Simulation summary

ωB97M-V/C-PCM//B3LYP-D4 predicts that Si–N bond cleavage in the silicon nitride cluster model Si(NH<sub>2</sub>)(OH)<sub>2</sub>-NH<sub>2</sub> by two HF molecules in aqueous solution (reactants plus 3 explicit H2O, preformed etchant complex conc. 1 M, associative mechanism, alt. to lowest path found) (remark: this method missed its lab check; ωB97M-V's Si-N barriers are far below those from measured etch rates) has a Gibbs free energy barrier at 25 °C (largest rise from the reactants or any preceding minimum) of 40.0 kJ mol⁻¹.